First-principles data

When a nanosheet of ZrHf3S5Se3 [#6] (1 layer) is calculated with PBE+D3(BJ), the cleavage energy Ecl is 0.41 J m-2.
We ran PBE+D3(BJ) on a nanosheet of tetragonal SnBaF4 (2 layers) and found that its cleavage energy Ecl is 0.27 J m-2.